Relaxed structures from a DFT study of the reaction O-AlMe2* + MeOH → O-AlMe(OMe)* + CH4 (co-reactant's ligand exchange; following O-H* + AlMe3 → O-AlMe2* + CH4; the grafted Al is bonded to one O and one OH of the surface) on α-cristobalite SiO2(101) with 4.9 single silanols per nm²

They can include metastable forms, forms that only their symmetry keeps from distorting, and reference structures, such as a clean host or a free molecule. Many lattices were held, and may come from another functional. Learned potentials proposed many of the starting structures, and made any amorphous part.

A slab (1 Al, 3 C, 25 H, 65 O and 32 Si atoms), relaxed in r2SCAN+rVV10 with the first 40 atoms held:
126
Lattice="12.8567 0 0 -2.0524 12.6918 0 0 0 25" pbc="T T F"
H 7.08 2.814 6
H 3.353 5.987 6
H -0.375 9.16 6
H 8.755 12.333 6
H 1.73 0.184 6.474
H 10.859 3.357 6.474
H 7.132 6.53 6.474
H 3.405 9.703 6.474
O 5.86 1.102 7.332
O 2.133 4.275 7.332
O 11.262 7.448 7.332
O 7.535 10.621 7.332
Si 6.589 2.542 7.355
Si 2.862 5.715 7.355
Si -0.866 8.888 7.355
Si 8.264 12.061 7.355
Si 2.254 0.295 7.843
O 9.267 0.518 7.774
Si 11.383 3.467 7.843
O 5.539 3.691 7.774
Si 7.656 6.64 7.843
O 1.812 6.864 7.774
Si 3.929 9.813 7.843
O 10.941 10.037 7.774
O 0 2.816 7.898
O 9.129 5.989 7.898
O 5.402 9.162 7.898
O 1.675 12.335 7.898
Si 5.232 0.017 8.345
O 2.383 1.84 8.29
Si 1.505 3.19 8.345
O 11.512 5.013 8.29
Si 10.634 6.363 8.345
O 7.785 8.186 8.29
Si 6.907 9.536 8.345
O 4.058 11.358 8.29
O 7.806 2.577 8.414
O 4.078 5.75 8.414
O 0.351 8.923 8.414
O 9.481 12.096 8.414
Si 9.103 1.72 8.847
Si 5.383 4.896 8.846
Si 10.774 11.235 8.849
O 10.411 2.671 8.867
O 6.684 5.851 8.866
Si 1.65 8.067 8.859
O 2.956 9.018 8.865
O -0.777 12.191 8.869
O 1.543 3.791 9.847
O 10.678 7.011 9.82
O 6.953 10.185 9.817
O 5.241 0.616 9.851
O 8.869 1.155 10.339
O 5.217 4.327 10.349
O 10.518 10.645 10.329
O 1.461 7.508 10.366
O 9.29 5.284 11.211
O 5.488 8.51 11.199
Si 4.623 0.356 11.323
O 0.096 2.125 11.283
Si 0.894 3.532 11.298
Si 10.026 6.726 11.261
Si 6.281 9.923 11.252
O 1.752 11.658 11.32
O -0.117 4.743 11.64
O 8.968 7.891 11.614
O 5.265 11.127 11.587
O 3.637 1.596 11.688
Si 11.059 10.787 11.846
Si 9.404 1.322 11.855
Si 5.733 4.562 11.866
Si 1.948 7.707 11.903
O 10.867 0.654 11.982
O -0.332 10.142 11.958
O 7.196 3.934 12.116
O 3.428 7.086 12.106
Si 12.393 1.027 12.336
O 9.568 2.878 12.271
O 5.834 6.125 12.251
Si 4.968 7.487 12.349
O 2.045 9.253 12.342
O -1.669 12.348 12.27
O 5.794 0.369 12.443
O 2.049 3.53 12.44
Si 8.753 4.269 12.361
O 11.19 6.757 12.385
O 7.442 9.91 12.377
Si 1.154 10.612 12.425
Si 8.745 9.03 12.748
O 8.376 0.565 12.837
Si 3.435 2.775 12.767
O 4.681 3.792 12.823
Si -0.352 5.894 12.758
O 0.925 6.874 12.849
O 10.032 10.007 12.829
Si 5.087 12.214 12.78
O 12.557 1.663 13.832
O 8.977 4.975 13.816
O 5.159 8.193 13.806
O 1.175 11.271 13.862
H 9.888 4.948 14.149
H 6.067 8.23 14.141
O -0.722 5.187 14.184
O 8.391 8.317 14.169
H 4.759 10.54 14.215
O 4.993 11.477 14.214
O 3.266 2.171 14.293
H 8.696 7.408 14.285
H 0.118 1.039 14.443
H -0.31 4.334 14.36
H 4.081 1.848 14.707
H 2.202 1.161 14.958
O 1.736 0.413 15.44
H 5.274 0.413 15.351
Al 1.047 11.68 15.54
C 4.64 0.049 16.171
H -0.817 10.104 16.393
H 0.558 1.727 16.543
C 1.256 0.906 16.717
H 0.77 9.413 16.673
C 0.206 10.353 16.7
H 4.382 0.904 16.81
H 3.267 12.127 16.774
H 0.746 0.078 17.204
H 2.09 1.247 17.333
H 0.167 10.654 17.753

A slab (1 Al, 3 C, 25 H, 65 O and 32 Si atoms), relaxed in r2SCAN+rVV10 with the first 40 atoms held:
126
Lattice="12.8567 0 0 -2.0524 12.6918 0 0 0 25" pbc="T T F"
H 7.08 2.814 6
H 3.353 5.987 6
H -0.375 9.16 6
H 8.755 12.333 6
H 1.73 0.184 6.474
H 10.859 3.357 6.474
H 7.132 6.53 6.474
H 3.405 9.703 6.474
O 5.86 1.102 7.332
O 2.133 4.275 7.332
O 11.262 7.448 7.332
O 7.535 10.621 7.332
Si 6.589 2.542 7.355
Si 2.862 5.715 7.355
Si -0.866 8.888 7.355
Si 8.264 12.061 7.355
Si 2.254 0.295 7.843
O 9.267 0.518 7.774
Si 11.383 3.467 7.843
O 5.539 3.691 7.774
Si 7.656 6.64 7.843
O 1.812 6.864 7.774
Si 3.929 9.813 7.843
O 10.941 10.037 7.774
O 0 2.816 7.898
O 9.129 5.989 7.898
O 5.402 9.162 7.898
O 1.675 12.335 7.898
Si 5.232 0.017 8.345
O 2.383 1.84 8.29
Si 1.505 3.19 8.345
O 11.512 5.013 8.29
Si 10.634 6.363 8.345
O 7.785 8.186 8.29
Si 6.907 9.536 8.345
O 4.058 11.358 8.29
O 7.806 2.577 8.414
O 4.078 5.75 8.414
O 0.351 8.923 8.414
O 9.481 12.096 8.414
Si 10.772 11.237 8.844
Si 9.105 1.72 8.851
O 10.41 2.673 8.865
Si 5.382 4.895 8.85
O 6.683 5.851 8.863
Si 1.65 8.066 8.857
O 2.954 9.02 8.865
O -0.774 12.184 8.87
O 5.231 0.62 9.85
O 1.546 3.794 9.841
O 10.684 7.013 9.818
O 6.958 10.186 9.816
O 8.9 1.152 10.348
O 10.484 10.646 10.318
O 5.215 4.331 10.353
O 1.464 7.506 10.364
O 9.293 5.275 11.197
O 5.499 8.508 11.197
Si 4.624 0.386 11.332
O 0.137 2.103 11.287
Si 0.917 3.523 11.3
Si 10.034 6.713 11.256
Si 6.296 9.917 11.255
O 1.764 11.673 11.339
O -0.117 4.725 11.628
O 8.976 7.879 11.611
O 5.283 11.118 11.605
O 3.634 1.606 11.712
Si 11.049 10.777 11.821
Si 9.429 1.325 11.869
Si 5.723 4.557 11.875
Si 1.95 7.694 11.9
O -0.339 10.12 11.878
O 10.898 0.678 12.026
O 7.195 3.935 12.107
O 3.436 7.097 12.109
O 9.567 2.882 12.284
O 5.842 6.125 12.254
Si 4.979 7.485 12.347
O 2.035 9.246 12.341
O -1.65 12.324 12.273
O 5.814 0.38 12.429
Si 12.436 1.026 12.367
O 2.072 3.558 12.429
Si 8.748 4.271 12.355
O 11.198 6.741 12.38
O 7.461 9.9 12.379
Si 1.133 10.592 12.37
Si -0.345 5.87 12.749
Si 8.76 9.012 12.747
O 8.398 0.553 12.841
Si 3.439 2.772 12.829
O 4.679 3.806 12.837
O 0.928 6.861 12.843
O 10.054 9.986 12.83
Si 5.093 12.223 12.779
O 8.975 4.998 13.803
O 5.178 8.206 13.802
O 1.063 11.222 13.838
O -0.22 1.64 13.859
H 9.883 4.953 14.141
H 6.082 8.188 14.149
O -0.711 5.168 14.177
O 8.419 8.295 14.17
H 4.891 10.519 14.19
O 4.937 11.484 14.215
O 3.355 2.203 14.334
H 8.689 7.371 14.257
H 0.402 1.127 14.415
H -0.29 4.319 14.358
H 2.643 1.586 14.595
H 4.44 0.317 15.445
Al 0.458 11.562 15.376
O 1.672 0.397 15.464
H 2.705 11.362 16.163
C 2.691 12.444 16.333
H 5.782 0.03 16.509
H 0.34 1.489 16.61
H 0.807 9.389 16.644
H -0.901 9.809 16.595
C 1.32 1.014 16.707
C 0.105 10.224 16.721
H 2.059 1.78 16.965
H 4.149 0.016 17.209
H 1.266 0.279 17.517
H 0.166 10.611 17.743

A slab (1 Al, 3 C, 25 H, 65 O and 32 Si atoms), relaxed in r2SCAN+rVV10 with the first 40 atoms held:
126
Lattice="12.8567 0 0 -2.0524 12.6918 0 0 0 25" pbc="T T F"
H 7.08 2.814 6
H 3.353 5.987 6
H -0.375 9.16 6
H 8.755 12.333 6
H 1.73 0.184 6.474
H 10.859 3.357 6.474
H 7.132 6.53 6.474
H 3.405 9.703 6.474
O 5.86 1.102 7.332
O 2.133 4.275 7.332
O 11.262 7.448 7.332
O 7.535 10.621 7.332
Si 6.589 2.542 7.355
Si 2.862 5.715 7.355
Si -0.866 8.888 7.355
Si 8.264 12.061 7.355
Si 2.254 0.295 7.843
O 9.267 0.518 7.774
Si 11.383 3.467 7.843
O 5.539 3.691 7.774
Si 7.656 6.64 7.843
O 1.812 6.864 7.774
Si 3.929 9.813 7.843
O 10.941 10.037 7.774
O 0 2.816 7.898
O 9.129 5.989 7.898
O 5.402 9.162 7.898
O 1.675 12.335 7.898
Si 5.232 0.017 8.345
O 2.383 1.84 8.29
Si 1.505 3.19 8.345
O 11.512 5.013 8.29
Si 10.634 6.363 8.345
O 7.785 8.186 8.29
Si 6.907 9.536 8.345
O 4.058 11.358 8.29
O 7.806 2.577 8.414
O 4.078 5.75 8.414
O 0.351 8.923 8.414
O 9.481 12.096 8.414
Si 1.648 8.064 8.849
Si 9.106 1.72 8.855
O 10.408 2.675 8.866
Si 5.378 4.893 8.854
O 6.681 5.848 8.865
O 2.955 9.016 8.867
Si 10.785 11.238 8.854
O -0.776 12.2 8.864
O 5.241 0.683 9.815
O 1.528 3.837 9.819
O 10.647 7.008 9.825
O 6.918 10.168 9.829
O 1.423 7.465 10.331
O 8.926 1.152 10.363
O 5.183 4.329 10.357
O 10.628 10.656 10.354
O 0.055 2.179 11.228
O 9.206 5.331 11.235
O 1.759 11.678 11.197
Si 4.561 0.416 11.252
Si 0.848 3.593 11.254
Si 9.986 6.752 11.269
O 5.503 8.501 11.291
Si 6.276 9.923 11.284
O 3.545 1.616 11.622
O -0.171 4.802 11.582
O 8.961 7.95 11.628
O 5.251 11.129 11.621
Si 9.402 1.36 11.899
Si 5.653 4.531 11.895
Si 1.918 7.682 11.856
Si -1.734 10.881 11.885
O 7.128 3.92 12.13
O 3.385 7.035 12.063
O 10.871 0.754 12.167
O 2.077 9.241 12.214
O -0.268 10.284 12.164
O -1.652 12.453 12.244
O 9.498 2.922 12.293
O 5.765 6.09 12.3
O 5.752 0.456 12.358
Si 12.426 1.134 12.376
O 2.002 3.613 12.385
Si 8.669 4.307 12.38
O 11.145 6.778 12.395
Si 4.909 7.457 12.385
O 7.466 9.976 12.381
Si 1.297 10.657 12.394
Si -0.391 5.912 12.744
Si 8.788 9.107 12.746
Si 5.006 12.288 12.718
O 8.355 0.552 12.848
Si 3.32 2.752 12.761
O 4.607 3.73 12.838
O 0.88 6.91 12.833
O 10.053 10.104 12.824
O -0.185 1.814 13.838
O 8.869 5.016 13.835
O 5.118 8.154 13.837
O 1.692 11.326 13.779
H 0.729 1.777 14.162
O 2.926 2.097 14.193
H 9.776 5.023 14.176
O -0.736 5.179 14.157
O 8.524 8.464 14.22
O 4.65 11.576 14.164
H -0.363 4.302 14.308
H 8.465 7.503 14.281
H 4.384 8.264 14.455
H 8.08 11.543 14.521
H 3.523 1.476 14.632
H 5.431 11.026 14.622
H 6.802 9.553 14.845
Al 2.926 11.347 15.03
H 2.718 8.777 15.231
O 6.515 10.372 15.287
C 7.66 11.223 15.48
H 5.216 1.192 15.614
C 3.09 9.581 15.885
H 7.311 12.097 16.03
C 4.861 0.284 16.123
H 8.416 10.697 16.061
H 4.1 9.325 16.229
H 3.857 0.49 16.517
H 2.455 9.524 16.777
H 5.507 0.19 17.005

A slab (1 Al, 3 C, 25 H, 65 O and 32 Si atoms), relaxed in r2SCAN+rVV10 with the first 40 atoms held:
126
Lattice="12.8567 0 0 -2.0524 12.6918 0 0 0 25" pbc="T T F"
H 7.08 2.814 6
H 3.353 5.987 6
H -0.375 9.16 6
H 8.755 12.333 6
H 1.73 0.184 6.474
H 10.859 3.357 6.474
H 7.132 6.53 6.474
H 3.405 9.703 6.474
O 5.86 1.102 7.332
O 2.133 4.275 7.332
O 11.262 7.448 7.332
O 7.535 10.621 7.332
Si 6.589 2.542 7.355
Si 2.862 5.715 7.355
Si -0.866 8.888 7.355
Si 8.264 12.061 7.355
Si 2.254 0.295 7.843
O 9.267 0.518 7.774
Si 11.383 3.467 7.843
O 5.539 3.691 7.774
Si 7.656 6.64 7.843
O 1.812 6.864 7.774
Si 3.929 9.813 7.843
O 10.941 10.037 7.774
O 0 2.816 7.898
O 9.129 5.989 7.898
O 5.402 9.162 7.898
O 1.675 12.335 7.898
Si 5.232 0.017 8.345
O 2.383 1.84 8.29
Si 1.505 3.19 8.345
O 11.512 5.013 8.29
Si 10.634 6.363 8.345
O 7.785 8.186 8.29
Si 6.907 9.536 8.345
O 4.058 11.358 8.29
O 7.806 2.577 8.414
O 4.078 5.75 8.414
O 0.351 8.923 8.414
O 9.481 12.096 8.414
Si 1.647 8.064 8.849
Si 9.106 1.72 8.856
O 10.408 2.675 8.866
Si 5.378 4.892 8.853
O 6.681 5.848 8.866
O 2.956 9.015 8.868
Si 10.785 11.238 8.855
O -0.775 12.2 8.864
O 5.244 0.679 9.817
O 1.532 3.841 9.817
O 10.649 7.008 9.825
O 6.916 10.163 9.831
O 1.413 7.47 10.331
O 8.923 1.154 10.363
O 5.185 4.32 10.353
O 10.627 10.66 10.356
O 0.072 2.167 11.215
O 9.206 5.33 11.232
O 1.771 11.665 11.197
Si 4.567 0.407 11.254
Si 0.853 3.586 11.251
Si 9.99 6.75 11.269
O 5.49 8.502 11.296
Si 6.277 9.916 11.288
O 3.548 1.603 11.626
O -0.172 4.787 11.583
O 8.967 7.948 11.633
O 5.258 11.127 11.629
Si 9.408 1.363 11.897
Si 5.658 4.522 11.89
Si 1.915 7.673 11.854
Si -1.734 10.878 11.888
O 3.383 7.022 12.039
O 10.878 0.756 12.149
O 7.133 3.913 12.127
O 2.078 9.229 12.231
O -0.266 10.279 12.159
O 9.507 2.925 12.293
O 5.772 6.083 12.287
O -1.648 12.449 12.255
O 5.755 0.448 12.364
Si 12.431 1.133 12.369
O 2.01 3.609 12.379
Si 8.673 4.306 12.378
O 11.15 6.769 12.395
Si 4.904 7.44 12.379
O 7.462 9.96 12.387
Si 1.299 10.648 12.393
Si -0.389 5.898 12.745
Si 5.019 12.292 12.72
O 8.358 0.562 12.847
Si 3.324 2.746 12.758
O 4.615 3.72 12.834
O 0.882 6.896 12.833
Si 8.79 9.104 12.753
O 10.057 10.098 12.827
O -0.184 1.834 13.823
O 8.872 5.018 13.832
O 1.688 11.326 13.777
O 5.101 8.08 13.858
H 0.727 1.786 14.156
O 2.93 2.095 14.192
H 9.777 5.016 14.176
O -0.731 5.162 14.156
O 8.523 8.444 14.222
O 4.65 11.579 14.169
H -0.39 4.267 14.282
H 8.493 7.48 14.266
H 4.342 8.377 14.374
H 3.523 1.467 14.626
H 5.418 11.036 14.623
H 6.889 9.546 14.795
Al 2.921 11.359 15.023
O 6.575 10.367 15.21
H 2.679 8.788 15.253
H 5.214 1.202 15.627
C 3.081 9.595 15.886
C 4.857 0.289 16.127
H 4.085 9.306 16.218
H 3.854 0.492 16.521
C 6.802 10.31 16.621
H 2.459 9.565 16.79
H 7.872 10.23 16.823
H 5.502 0.187 17.009
H 6.422 11.24 17.045
H 6.275 9.464 17.073

A slab (1 Al, 3 C, 25 H, 65 O and 32 Si atoms), relaxed in r2SCAN+rVV10 with the first 40 atoms held:
126
Lattice="12.8567 0 0 -2.0524 12.6918 0 0 0 25" pbc="T T F"
H 7.08 2.814 6
H 3.353 5.987 6
H -0.375 9.16 6
H 8.755 12.333 6
H 1.73 0.184 6.474
H 10.859 3.357 6.474
H 7.132 6.53 6.474
H 3.405 9.703 6.474
O 5.86 1.102 7.332
O 2.133 4.275 7.332
O 11.262 7.448 7.332
O 7.535 10.621 7.332
Si 6.589 2.542 7.355
Si 2.862 5.715 7.355
Si -0.866 8.888 7.355
Si 8.264 12.061 7.355
Si 2.254 0.295 7.843
O 9.267 0.518 7.774
Si 11.383 3.467 7.843
O 5.539 3.691 7.774
Si 7.656 6.64 7.843
O 1.812 6.864 7.774
Si 3.929 9.813 7.843
O 10.941 10.037 7.774
O 0 2.816 7.898
O 9.129 5.989 7.898
O 5.402 9.162 7.898
O 1.675 12.335 7.898
Si 5.232 0.017 8.345
O 2.383 1.84 8.29
Si 1.505 3.19 8.345
O 11.512 5.013 8.29
Si 10.634 6.363 8.345
O 7.785 8.186 8.29
Si 6.907 9.536 8.345
O 4.058 11.358 8.29
O 7.806 2.577 8.414
O 4.078 5.75 8.414
O 0.351 8.923 8.414
O 9.481 12.096 8.414
Si 9.107 1.72 8.85
O 10.409 2.675 8.866
Si 5.38 4.895 8.852
O 6.682 5.85 8.865
Si 1.65 8.065 8.856
O 2.955 9.019 8.865
Si 10.775 11.236 8.851
O -0.774 12.188 8.868
O 5.244 0.635 9.838
O 1.537 3.813 9.834
O 10.672 7.011 9.819
O 6.93 10.185 9.822
O 10.517 10.66 10.336
O 8.92 1.147 10.351
O 5.206 4.335 10.358
O 1.458 7.483 10.351
O 9.239 5.31 11.207
O 5.486 8.496 11.212
Si 4.587 0.388 11.293
O 0.127 2.114 11.259
Si 0.886 3.546 11.282
Si 10.006 6.737 11.255
Si 6.276 9.908 11.264
O 1.758 11.667 11.291
O 3.598 1.615 11.644
O -0.154 4.738 11.615
O 8.965 7.921 11.599
O 5.249 11.102 11.636
Si 9.428 1.35 11.876
Si 5.692 4.547 11.889
Si 1.934 7.689 11.889
Si 11.062 10.809 11.854
O -0.331 10.156 11.958
O 10.893 0.724 12.103
O 7.165 3.934 12.134
O 3.414 7.079 12.113
O 9.539 2.91 12.274
O 5.804 6.11 12.288
O 2.043 9.244 12.291
O -1.655 12.365 12.277
O 5.78 0.424 12.401
Si 12.446 1.065 12.381
O 2.041 3.585 12.415
Si 8.716 4.296 12.365
O 11.164 6.752 12.384
Si 4.95 7.479 12.364
O 7.438 9.922 12.387
Si 1.168 10.61 12.392
Si -0.377 5.881 12.744
Si 8.75 9.044 12.748
Si 5.058 12.267 12.732
O 8.375 0.567 12.829
Si 3.382 2.755 12.78
O 4.648 3.761 12.835
O 0.9 6.867 12.829
O 10.031 10.025 12.833
O 8.953 5.003 13.817
O 5.151 8.218 13.81
O 1.239 11.259 13.83
O -0.213 1.737 13.853
H 9.866 4.973 14.142
O 3.098 2.097 14.235
O -0.748 5.174 14.167
H 6.051 8.18 14.167
O 8.392 8.318 14.163
O 4.805 11.591 14.217
H 0.633 1.564 14.288
H 8.715 7.417 14.285
H 4.819 10.623 14.251
H -0.342 4.318 14.353
H 3.707 1.416 14.555
H 3.522 12.277 15.023
O 2.759 12.666 15.538
Al 1.302 11.364 15.562
H -1.135 12.06 15.91
H 3.116 9.585 16.083
H 1.951 0.758 16.206
H 1.518 8.9 16.244
C 2.102 9.807 16.441
C -0.182 12.367 16.36
H 6.067 1.243 16.598
C 5.31 0.485 16.798
H 4.462 0.932 17.316
H -0.289 12.209 17.439
H 3.674 12.363 17.394
H 2.16 9.903 17.532

A slab (1 Al, 3 C, 25 H, 65 O and 32 Si atoms), relaxed in r2SCAN+rVV10 with the first 40 atoms held:
126
Lattice="12.8567 0 0 -2.0524 12.6918 0 0 0 25" pbc="T T F"
H 7.08 2.814 6
H 3.353 5.987 6
H -0.375 9.16 6
H 8.755 12.333 6
H 1.73 0.184 6.474
H 10.859 3.357 6.474
H 7.132 6.53 6.474
H 3.405 9.703 6.474
O 5.86 1.102 7.332
O 2.133 4.275 7.332
O 11.262 7.448 7.332
O 7.535 10.621 7.332
Si 6.589 2.542 7.355
Si 2.862 5.715 7.355
Si -0.866 8.888 7.355
Si 8.264 12.061 7.355
Si 2.254 0.294 7.843
O 9.266 0.518 7.774
Si 11.383 3.467 7.843
O 5.539 3.691 7.774
Si 7.656 6.64 7.843
O 1.812 6.864 7.774
Si 3.929 9.813 7.843
O 10.942 10.037 7.774
O 0 2.816 7.898
O 9.129 5.989 7.898
O 5.402 9.162 7.898
O 1.675 12.335 7.898
Si 5.232 0.017 8.345
O 2.383 1.84 8.29
Si 1.505 3.19 8.345
O 11.512 5.013 8.29
Si 10.634 6.363 8.345
O 7.785 8.186 8.29
Si 6.907 9.536 8.345
O 4.058 11.358 8.29
O 7.806 2.577 8.414
O 4.078 5.75 8.414
O 0.351 8.923 8.414
O 9.48 12.096 8.414
Si 1.649 8.064 8.849
Si 9.106 1.719 8.856
O 10.408 2.675 8.867
Si 5.378 4.893 8.854
O 6.681 5.848 8.867
O 2.956 9.016 8.868
Si 10.785 11.238 8.854
O -0.776 12.201 8.865
O 5.241 0.683 9.815
O 1.527 3.839 9.819
O 10.647 7.008 9.825
O 6.919 10.17 9.828
O 1.426 7.464 10.331
O 8.926 1.15 10.364
O 5.183 4.328 10.357
O 10.628 10.654 10.353
O 0.051 2.187 11.231
O 9.205 5.335 11.24
O 1.756 11.685 11.201
Si 4.561 0.421 11.253
Si 0.847 3.599 11.255
Si 9.987 6.755 11.27
O 5.505 8.505 11.291
Si 6.277 9.926 11.284
O 3.547 1.622 11.621
O -0.167 4.811 11.584
O 8.963 7.955 11.629
O 5.252 11.133 11.619
Si 9.403 1.361 11.9
Si 5.653 4.532 11.895
Si 1.921 7.687 11.855
Si -1.732 10.883 11.883
O 7.127 3.921 12.132
O 3.387 7.037 12.064
O 10.871 0.754 12.17
O 2.081 9.247 12.206
O -0.268 10.284 12.165
O -1.648 12.457 12.233
O 9.498 2.923 12.292
O 5.767 6.092 12.298
O 5.752 0.46 12.358
Si 12.427 1.136 12.375
O 2.003 3.618 12.384
Si 8.669 4.308 12.383
O 11.146 6.784 12.395
Si 4.911 7.458 12.384
O 7.467 9.981 12.381
Si 1.298 10.659 12.394
Si -0.388 5.921 12.746
Si 8.789 9.114 12.747
Si 5.007 12.291 12.717
O 8.355 0.555 12.848
Si 3.32 2.757 12.76
O 4.607 3.735 12.839
O 0.881 6.919 12.833
O 10.053 10.113 12.825
O -0.182 1.807 13.84
O 8.869 5.012 13.84
O 5.122 8.157 13.836
O 1.692 11.323 13.781
H 0.734 1.771 14.16
O 2.927 2.101 14.191
H 9.775 5.019 14.18
O -0.735 5.191 14.159
O 8.525 8.473 14.222
O 4.648 11.579 14.163
H -0.347 4.323 14.322
H 8.473 7.512 14.286
H 4.391 8.25 14.459
H 8.057 11.569 14.511
H 3.524 1.481 14.631
H 5.426 11.026 14.62
H 6.807 9.56 14.841
Al 2.928 11.356 15.031
H 2.73 8.792 15.247
O 6.513 10.375 15.285
C 7.648 11.241 15.471
H 5.221 1.204 15.594
C 3.104 9.597 15.898
H 8.416 10.723 16.047
H 7.291 12.108 16.026
C 4.857 0.302 16.108
H 4.121 9.351 16.226
H 3.851 0.516 16.491
H 2.481 9.538 16.798
H 5.493 0.216 16.998

A slab (1 Al, 2 C, 21 H, 65 O and 32 Si atoms), relaxed in r2SCAN+rVV10 with the first 40 atoms held:
121
Lattice="12.8567 0 0 -2.0524 12.6918 0 0 0 25" pbc="T T F"
H 7.08 2.814 6
H 3.353 5.987 6
H -0.375 9.16 6
H 8.755 12.333 6
H 1.73 0.184 6.474
H 10.859 3.357 6.474
H 7.132 6.53 6.474
H 3.405 9.703 6.474
O 5.86 1.102 7.332
O 2.133 4.275 7.332
O 11.262 7.448 7.332
O 7.535 10.621 7.332
Si 6.589 2.542 7.355
Si 2.862 5.715 7.355
Si -0.866 8.888 7.355
Si 8.264 12.061 7.355
Si 2.254 0.295 7.843
O 9.267 0.518 7.774
Si 11.383 3.467 7.843
O 5.539 3.691 7.774
Si 7.656 6.64 7.843
O 1.812 6.864 7.774
Si 3.929 9.813 7.843
O 10.941 10.037 7.774
O 0 2.816 7.898
O 9.129 5.989 7.898
O 5.402 9.162 7.898
O 1.675 12.335 7.898
Si 5.232 0.017 8.345
O 2.383 1.84 8.29
Si 1.505 3.19 8.345
O 11.512 5.013 8.29
Si 10.634 6.363 8.345
O 7.785 8.186 8.29
Si 6.907 9.536 8.345
O 4.058 11.358 8.29
O 7.806 2.577 8.414
O 4.078 5.75 8.414
O 0.351 8.923 8.414
O 9.481 12.096 8.414
Si 9.107 1.72 8.856
O 10.408 2.675 8.867
Si 5.378 4.894 8.857
O 6.682 5.849 8.864
Si 1.65 8.063 8.851
O 2.953 9.021 8.865
Si 10.782 11.237 8.856
O -0.775 12.196 8.864
O 5.216 0.672 9.819
O 1.518 3.841 9.817
O 10.649 7.006 9.824
O 6.94 10.189 9.818
O 1.455 7.456 10.334
O 8.924 1.15 10.365
O 5.193 4.349 10.367
O 10.602 10.655 10.354
O 0.05 2.196 11.243
O 9.18 5.354 11.243
O 5.45 8.526 11.201
Si 6.253 9.929 11.245
Si 4.521 0.468 11.26
Si 0.835 3.616 11.256
Si 9.967 6.772 11.261
O 1.682 11.75 11.272
O 3.555 1.706 11.61
O -0.191 4.829 11.564
O 8.947 7.984 11.582
O 5.224 11.139 11.567
Si 9.394 1.372 11.903
Si 5.64 4.572 11.911
Si 1.912 7.716 11.866
Si 11.068 10.878 11.895
O 3.386 7.111 12.14
O 10.861 0.784 12.189
O 7.109 3.961 12.18
O 2.042 9.288 12.17
O -0.327 10.271 12.18
O -1.686 12.451 12.242
O 5.741 0.487 12.342
O 9.465 2.934 12.29
O 5.77 6.141 12.293
Si 12.423 1.149 12.393
O 1.983 3.667 12.389
Si 8.66 4.33 12.397
O 11.118 6.801 12.398
Si 4.925 7.513 12.364
O 7.391 9.962 12.392
Si 1.228 10.67 12.417
Si 4.989 12.304 12.648
Si -0.408 5.937 12.731
Si 8.725 9.101 12.738
O 8.333 0.549 12.838
Si 3.301 2.808 12.789
O 0.857 6.941 12.822
O 9.987 10.104 12.828
O 4.58 3.807 12.856
O -0.161 1.823 13.849
O 5.154 8.279 13.796
O 1.591 11.254 13.847
O 8.914 5.023 13.851
O -0.755 5.199 14.141
O 4.56 11.51 14.076
H 0.76 1.79 14.162
O 2.94 2.124 14.196
H 9.829 4.99 14.17
H 6.048 8.193 14.162
O 8.365 8.373 14.151
H 4.927 10.612 14.179
H -0.342 4.344 14.313
H 8.736 7.496 14.308
H 3.619 1.518 14.632
Al 2.818 11.635 15.004
H 6.655 1.552 15.229
O 4.77 0.659 15.269
C 5.749 1.504 15.848
H 5.347 2.518 15.931
H 3.419 9.401 16.1
C 3.126 10.395 16.46
H 6.031 1.163 16.851
H 2.22 10.252 17.057
H 3.909 10.733 17.147
